With r2SCAN, we obtain for a Ga atom (bonded to 5 O at 1.92 to 2.01 Å) in amorphous InGaZnO4 (cooled at 3 K/ps) (defect-free, quenched sample 2) (remark: such values missed their lab check; a learned potential made the glass) a quadrupole coupling C_Q of ⁷¹Ga of 29.3 MHz and a field-gradient asymmetry η of 0.12.